{"compound": "orthorhombic TaNb2CN2", "space_group": "Immm", "system": "(010) face, 8.8 Å film", "method": "DFT (PBE)", "DOS within ~0.2 eV of EF [states/eV per atom]": 0.463}
{"compound": "Ag2Cu2Al", "space_group": "I4mm", "method": "PBE+D4", "DOS within ~0.2 eV of EF [states/eV per atom]": 0.259}
{"compound": "orthorhombic VPtNi", "space_group": "Imm2", "system": "(010) face, 7.3 Å film", "method": "DFT (PBEsol)", "DOS within ~0.2 eV of EF [states/eV per atom]": 1.315}
{"compound": "hcp Os", "system": "(11-20) face, 12.4 Å film", "method": "DFT (r2SCAN)", "remark": "doubtful", "DOS within ~0.2 eV of EF [states/eV per atom]": 0.974}
{"compound": "B2 CoFe", "measured": "ordered moment = 2.9 μB (for Fe, ordered alloy, neutron diffraction and magnetometer)", "method": "DFT (PBEsol)", "DOS within ~0.2 eV of EF [states/eV per atom]": 0.826, "average Fermi velocity [10⁵ m/s]": 3.837, "spin polarisation near the Fermi level [%]": -64.83, "largest on-site spin moment [μB]": 2.681}
{"compound": "CoAl4", "space_group": "I4/m", "system": "(001) surface, 7.5 Å film", "method": "DFT (PBEsol)", "remark": "doubtful", "DOS within ~0.2 eV of EF [states/eV per atom]": 0.479}
{"compound": "Ru", "system": "(0001) face, 8.6 Å film", "method": "WC", "DOS within ~0.2 eV of EF [states/eV per atom]": 1.257}
{"compound": "NiCuAl2", "space_group": "P4/mmm", "system": "(110) surface, 6.1 Å film", "method": "DFT (PBE)", "DOS within ~0.2 eV of EF [states/eV per atom]": 0.405}
{"compound": "alpha-AuSe", "space_group": "C2/m", "system": "sheet, 2 layers", "method": "PBE+D3", "DOS within ~0.2 eV of EF [states/eV per atom]": 0.173}
{"compound": "hcp Co", "space_group": "P63/mmc", "system": "(0001) surface, 11.9 Å film", "method": "DFT (PBEsol)", "DOS within ~0.2 eV of EF [states/eV per atom]": 0.812, "spin polarisation near the Fermi level [%]": -63.08, "largest on-site spin moment [μB]": 1.796}
{"compound": "GaPb2Sn2", "space_group": "P2/c", "system": "(100) surface, 18.3 Å film", "method": "DFT (PBE)", "DOS within ~0.2 eV of EF [states/eV per atom]": 0.409}
{"compound": "rhombohedral NbS2", "space_group": "R-3m", "method": "PBE+D3(BJ)", "DOS within ~0.2 eV of EF [states/eV per atom]": 0.562, "average Fermi velocity [10⁵ m/s]": 4.598}
{"compound": "orthorhombic MnVO4", "space_group": "Cmmm", "method": "DFT (PBEsol)", "DOS within ~0.2 eV of EF [states/eV per atom]": 0.481, "spin polarisation near the Fermi level [%]": -27.64, "largest on-site spin moment [μB]": 2.265}
{"compound": "PtFe3", "system": "(111)-oriented film, about 8 Å thick, with Au for the outermost Pt", "method": "DFT (PBEsol)", "DOS within ~0.2 eV of EF [states/eV per atom]": 1.100, "spin polarisation near the Fermi level [%]": -66.08, "largest on-site spin moment [μB]": 2.746}
{"compound": "Li2Ga", "system": "(010)-oriented film, about 9 Å thick", "method": "DFT (PBE)", "remark": "doubtful", "DOS within ~0.2 eV of EF [states/eV per atom]": 0.438}
{"compound": "trigonal MnSiSb2", "space_group": "P3m1", "system": "(11-20) face, 6.0 Å film", "method": "DFT (LDA)", "DOS within ~0.2 eV of EF [states/eV per atom]": 0.447, "spin polarisation near the Fermi level [%]": 40.71, "largest on-site spin moment [μB]": 4.217}
{"compound": "tetragonal CoPtNi", "space_group": "I4mm", "system": "(110) face, 5.6 Å film", "method": "DFT (r2SCAN)", "DOS within ~0.2 eV of EF [states/eV per atom]": 1.000, "spin polarisation near the Fermi level [%]": -68.54, "largest on-site spin moment [μB]": 2.197}
{"compound": "δ-TaNi3", "method": "DFT (r2SCAN)", "DOS within ~0.2 eV of EF [states/eV per atom]": 0.595}
{"compound": "TaWO4", "space_group": "Cmmm", "system": "(010) surface, 7.0 Å film", "method": "DFT (r2SCAN)", "remark": "doubtful", "DOS within ~0.2 eV of EF [states/eV per atom]": 0.350}
{"compound": "hexagonal WRh3", "space_group": "P63/mmc", "system": "(0001) face, 6.5 Å film", "method": "DFT (PBE)", "DOS within ~0.2 eV of EF [states/eV per atom]": 1.468}
{"compound": "hexagonal Ta5NbN6", "space_group": "P-62m", "system": "(10-10) face, 13.5 Å film", "method": "DFT (PBEsol)", "DOS within ~0.2 eV of EF [states/eV per atom]": 0.372}
{"compound": "PdNiGe2", "system": "(100)-oriented film, about 9 Å thick (on the ordered crystal's own axes), with Co for the outermost Ni", "method": "DFT (PBEsol)", "DOS within ~0.2 eV of EF [states/eV per atom]": 0.540}
{"compound": "hexagonal TiAl", "space_group": "P-6m2", "method": "DFT (PBE)", "DOS within ~0.2 eV of EF [states/eV per atom]": 1.285, "average Fermi velocity [10⁵ m/s]": 2.898}
{"compound": "tetragonal BaCu2As2", "space_group": "I4/mmm", "method": "MS2", "DOS within ~0.2 eV of EF [states/eV per atom]": 0.461}